formula	case	functional	remark	E_mix (reference: WTe2 and WS2 sheets of the same type) [meV/atom]
ordered WTe0.25S1.75	ultrathin sheet	GGA-PBE	-	-1.55
W3Te2S4	ultrathin sheet	PET-OMat-S (machine-learned potential)	doubtful: the cell and its end members may not have kept one structure	-0.820